Calculated properties

1. diamond cubic Si [Fd-3m], Nb on Si's site, charge -1, spin 1, about Td symmetry, nucleus: Si with 3 Si at 2.34 Å and 1 Nb at 2.50 Å, 2.5 Å from the atom with the most spin, mean of 4 alike: r2SCAN on HSE06 geometries (remark: the isotropic part lacks core polarization) isotropic hyperfine interaction with the ²⁹Si nucleus 26.2 MHz, anisotropic part b of the silicon-29 hyperfine interaction (where A∥ = a + 2b) 0.51 MHz